First-principles data

According to PBEsol ΔSCF on r2SCAN+rVV10 geometries, a surface Cu atom (bonded to 8 Cu, and to N of the adsorbate; 0.1 Å above the adsorbate-free surface's top heavy atom) beside intact adsorbed pyridine on bare Cu(100) (coverage 0.99 per nm²) (remark: its lab check passed, but had no case like this) has a Cu 2p3/2 core-level binding energy (CLBE, Fermi-level reference, aligned to one measured peak) of 932.58 eV and an E<sub>B</sub>(Cu 2p3/2) − E<sub>B</sub>(substrate Cu 2p3/2) of -0.23 eV.